Li3AgMn2O6 (C2/m, monoclinic); PBE+U; cell volume per atom: 9.8 Å³ per atom
HfTi2NbN4 (P2/m, monoclinic); DFT-PBE; cell volume per atom: 10.5 Å³ per atom
ordered Hf0.5Ti0.5O2 (Pmmm, orthorhombic); DFT-PBE; reciprocal of the direction-averaged inverse hole effective mass: 2.349 mₑ
FePd3B4 (Cm, monoclinic); DFT-PBEsol; E_f: -0.12 eV atom⁻¹